{"compound": "a free-standing (101) film of 6 cation layers cut from rutile (P42/mnm) TiO2", "system": "2×1 cell, with 2 HCl taken up on each face per 50 Å² cell", "method": "r²SCAN+rVV10", "remark": "not checked against measurements", "expansion (+) or contraction (−) of the 1–2 cation layer spacing relative to bulk (numbering starts at the outermost layer, both faces averaged) [%]": -1.6, "expansion (+) or contraction (−) of the 2–3 cation layer spacing relative to bulk (numbering starts at the outermost layer, both faces averaged) [%]": 1.8, "expansion (+) or contraction (−) of the 3–4 cation layer spacing relative to bulk (numbering starts at the outermost layer, both faces averaged) [%]": -1.4}